Simulation summary

We ran DFT-HSE06 on Hf<sub>4</sub>PtAu<sub>7</sub>Al<sub>4</sub> (F-43m, No. 216) (far pair) and found that its density of electronic states g(E) within roughly 0.4 eV on either side of the Fermi level is 0.239 states/eV per atom. When Sb<sub>2</sub>Te<sub>2</sub>O<sub>7</sub> (C2/m, No. 12) is calculated with MACE-MPA-0+D3(BJ) (machine-learned potential), the maximum zone-centre phonon frequency ω<sub>max</sub> of the modelled cell is 679.9 cm^-1. We ran DFT-HSE06 on a Ga<sub>Al</sub> center in Hf<sub>2</sub>Ta<sub>2</sub>AlC<sub>3</sub> (P6<sub>3</sub>/mmc, No. 194) (25% Ga) and found that its density of electronic states g(E) within roughly 0.4 eV on either side of the Fermi level is 0.214 states/eV per atom. When a neutral S vacancy (site 2 of 3) in Sc8P3S4 (C2/m) (30-atom cell) is calculated with DFT-r2SCAN, the density of electronic states g(E) within roughly 0.4 eV on either side of the Fermi level is 0.459 states/eV per atom. We ran DFT-PBEsol on the (0 0 1) surface plane of ordered Si<sub>0.5</sub>Sn<sub>0.5</sub> (Pnnm, No. 58) (10.6 Å film, hydrogen-capped) and found that its valence band maximum below the vacuum level is 4.65 eV. We ran DFT-r2SCAN on a slab cut parallel to the (110) plane of PbO<sub>2</sub> (plumbic oxide) (about 9 Å thick) and found that its valence band maximum below the vacuum level is 7.08 eV. When HfSc<sub>8</sub>Ge<sub>3</sub>N<sub>3</sub> (P1, No. 1) (close pair) is calculated with DFT-HSE06, the density of electronic states g(E) within roughly 0.4 eV on either side of the Fermi level is 0.438 states/eV per atom. When the (10-11) surface plane of hexagonal vanadium diboride (15.6 Å film) is calculated with mBEEF (remark: doubtful: it includes the strain energy of another functional's geometry), the surface energy per unit area is 2.17 J/m2. When a Rh<sub>Cu</sub><sup>×</sup> center (site 4 of 4) in RhPt<sub>2</sub>Cu<sub>8</sub> (C2/m, No. 12) (33-atom cell) is calculated with DFT-r2SCAN, the density of electronic states g(E) within roughly 0.4 eV on either side of the Fermi level is 0.622 states/eV per atom. When PtNiCu3 (Imm2) is calculated with DFT-PBEsol, the lowest Γ-point phonon frequency excluding acoustic modes (imaginary reported as negative) is 89.92 cm^-1. We ran SOGGA on Pb substituting for Ga (next to 1 As and 3 P) in Ga6P2As3Sb (Pm) (1 in 12) (remark: doubtful: it includes the strain energy of another functional's geometry) and found that its substitution energy is 1.65 eV. We ran PET-OMAD-S (machine-learned potential) on ordered In<sub>0.2</sub>Al<sub>0.8</sub>P<sub>0.6</sub>Sb<sub>0.4</sub> (R3m, No. 160) and found that its K<sub>0</sub> is 64 GPa. When ordered Ga<sub>0.75</sub>Al<sub>0.25</sub>As<sub>0.5</sub>Sb<sub>0.5</sub> (Amm2, No. 38) is calculated with MACE-MPA-0+D3(BJ) (machine-learned potential), the K<sub>0</sub> is 60 GPa. When Ti3In3Al2 (P-62m) is calculated with DFT-r2SCAN, the calculated electronic band gap is 0.00 eV. When Br substituting for I in BeAg2I4 (I-42m) (12.5% Br) is calculated with DFT-HSE06, the calculated width of the largest electronic gap close to E<sub>F</sub> is 3.532 eV and the calculated gap between the highest occupied and lowest unoccupied levels is 3.532 eV. When the (1 1 0) surface plane of Rh<sub>5</sub>Pd (P4/mmm, No. 123) (7.6 Å film) is calculated with MACE-MPA-0 (machine-learned potential), the surface energy per unit area is 2.17 J/m2. When SrLiAgO2 (P-4m2) is calculated with DFT-r2SCAN, the calculated electronic band gap is 2.13 eV. We ran DFT-PBEsol on the (0 0 1) surface plane of ZnVO<sub>3</sub> (Pnma, No. 62) (7.5 Å film) and found that its magnetization M is 0.20 μB per atom. We ran SevenNet-l3i5 (machine-learned potential) on Co<sub>3</sub>GaAl<sub>3</sub> (R-3m, No. 166) and found that its K<sub>0</sub> is 147 GPa. We ran DFT-HSE06 on the (1 1 1) surface plane of Sc<sub>6</sub>Sn<sub>2</sub>N (Fm-3m, No. 225) (10.3 Å film) (remark: doubtful: it includes the strain energy of another functional's geometry) and found that its surface energy per unit area is 1.10 J/m2. We ran DFT-PBEsol on BaIrNiAs<sub>2</sub> (I-4m2, No. 119) and found that its lowest Γ-point phonon frequency excluding acoustic modes (imaginary reported as negative) is 80.79 cm^-1. We ran AM05 on a Va<sub>Pd</sub><sup>×</sup> center in ZrPdIn<sub>5</sub> (P4/mmm, No. 123) (28-atom cell, from the pure elements) (remark: doubtful: it includes the strain energy of another functional's geometry) and found that its E<sub>form</sub> is 1.41 eV. When a Cl<sub>O</sub> center (next to 1 Co, 1 Cu and 2 Ni) in CuCoNiO<sub>4</sub> (Imma, No. 74) (1 in 16) is calculated with r²SCAN+rVV10, the net spin magnetic moment per cell is 1 μ_B. When Ir substituting for Ca (site 1 of 2) in Ca3V2O8 (C2/m) (1 in 12) is calculated with DFT-r2SCAN, the net spin magnetic moment per cell is 1 μ_B and the largest local magnetic moment (spin contribution) is 0.627 μ_B.